Calculated properties

When the initial uptake of tricarbonyl(trimethylenemethane)ruthenium after the inhibitor aniline (100 Pa; a full layer wherever it stays) on clean Ru(0001) vs. amorphous SiO2 with 4.1 OH/nm² (precursor at 10 Pa) is calculated with transition-state theory on rev-vdW-DF2//r²SCAN+rVV10 (no better than guessing on published processes) (remark: this method missed its lab check on sticking probabilities; first steps on ideal surfaces, not a film's selectivity; one patch of a glass that a learned potential made; the limits are for a further step that takes 1 s or no time; the reference surface relaxed to a lower form; the slab has a lower form; this approach missed its lab check on selectivity; uptake on Ru(0001) may be too high), the lower limit of log_10[R_uptake(Ru(0001))/R_uptake(SiO2)] at 250 °C is 7.9, the lower limit of log_10[R_uptake(Ru(0001))/R_uptake(SiO2)] at 350 °C is 7.5, the log10(uptake rate on Ru(0001) / uptake rate on SiO2) at 250 °C, upper limit is 10.3 and the log10(uptake rate on Ru(0001) / uptake rate on SiO2) at 350 °C, upper limit is 11.6.